Calculated properties

[MACE-MPA-0 (machine-learned potential)] Ti3Cu4Sn2 (P-62m): elastic constant C44 = 58.43 GPa, Poisson's ratio (Hill average) = 0.331, longitudinal speed of sound in a polycrystal = 4.903 km/s, transverse speed of sound in a polycrystal = 2.463 km/s, elastic Debye temperature = 324.5 K